First-principles data

N on O's site next to a vacancy of In in bixbyite In2O3 (Ia-3) (charge +1, spin 1/2, on the In site with 6 O at a mean 2.19 Å, about C1 symmetry, nucleus: In with 6 O at 2.14 to 2.25 Å, 3.0 Å from the atom with the most spin) was studied in HSE06 (remark: this charge is never the stable one), where its indium-115 quadrupole coupling constant eQV_zz/h equals 152 MHz, its quadrupolar asymmetry parameter ηQ equals 0.30, its integrated spin magnetization in the atom's Voronoi volume equals 0.009 electrons, its s-projected spin magnetization within the atom's PAW sphere equals 0.005 electrons, its local p-channel spin population (PAW-sphere projection) equals 0.004 electrons and its integrated d spin density inside the atomic PAW sphere equals 0.002 electrons.